First-principles data

r²SCAN+rVV10 gives TaSi2 (10-10) on InGaP2 (100) [zincblende (110)] (remark: this method failed a lab check: work of separation) a work of separation of 1.88 J/m².

r²SCAN+rVV10 gives P63/mmc Dy(0001) on Pnma GdScO3(110) (remark: this method failed a lab check: work of separation) a work of separation of 2.19 J/m².

r²SCAN+rVV10 gives HfSiO4 (100) covered by TiN (001) (remark: this method failed a lab check: a work of adhesion's change between two substrates) a work of separation of 0.72 J/m², a work of adhesion (at most twice the metal's surface energy) of 0.72 J/m² and a contact angle of 126 degrees.

r²SCAN+rVV10 predicts that NdGa2 (10-11) on FeSi2 (110) has a shortest distance across of 2.44 Å and an interface dipole of -0.95 eV.